Within SevenNet-l3i5+D3(BJ) (machine-learned potential), the InAlBP3(010) surface (Imm2, No. 44) (9.2 Å film) is found to have an E_surf of 0.9 J/m^2.
Neutral interstitial H in Mn2O3 (manganic oxide) (Ia-3, No. 206) (40-atom cell) was studied in r2SCAN+rVV10, where its net magnetic moment of the simulation cell (spin only) equals 63 μB and its max. atomic spin moment ms equals 3.558 μB.
Within DFT (PBEsol), substitutional Y on the Ti site in baddeleyite titanium(IV) oxide (25% Y) is found to have a lattice constant a of 4.944 Å, a b lattice parameter of 5.026 Å, a unit-cell parameter c of 5.226 Å, an avg. dopant–NN distance (7 neighbors) of 2.305 Å and a change in cell volume per atom of 11.77 %.
Substitutional Mn on the Mo site in TaWMo2N4 (P-3m1, No. 164) (1 in 8) was studied in r2SCAN+rVV10, where its mean density of states in a window of roughly ±0.4 eV centred on EF equals 0.347 states/eV per atom, its spin polarisation near the Fermi level equals 9.75 %, its net magnetic moment of the simulation cell (spin only) equals 3.536 μB and its max. atomic spin moment ms equals 3.571 μB.
the BaPdO3(10-10) surface (P63mc, No. 186) (9.8 Å film) was studied in DFT-LDA, where its calculated Eg^dir equals 1.721 eV.
Pt substituting for Mg in MgAl2O4 spinel (Fd-3m) (1 in 8) was studied in HSE06 hybrid DFT (remark: doubtful: it includes the strain energy of another functional's geometry), where its substitution energy E_sub equals 8.6 eV.
Within r2SCAN meta-GGA, Pd2AgZn6 (P-62m) is found to have a mean density of states in a window of roughly ±0.2 eV centred on EF of 0.277 states/eV per atom.
The neutral Sn self-interstitial in TiSnPt2Se8 (C2/m, No. 12) (24-atom cell, from the pure elements) was studied in r2SCAN meta-GGA (remark: doubtful: it includes the strain energy of another functional's geometry), where its formation energy equals 1.1 eV.